ordered GeS0.2Se0.8 in R-3m, #166 by DFT (PBE) -> formation energy -0.25 eV/atom